DFT results

crystal	space group	case	method	remark	equilibrium activation energy of diffusion by Zr vacancies, from its most stable site (Zr-rich) [eV]	equilibrium activation energy of diffusion by Zr vacancies, from its most stable site (Si-rich) [eV]
zirconium disilicide	Cmcm, no. 63	hafnium impurity atoms dissolved, chemical potentials bounded by the elemental phases or spontaneous vacancy formation, competing compounds not considered	DFT (r2SCAN)	this method missed its lab check	8.41	6.83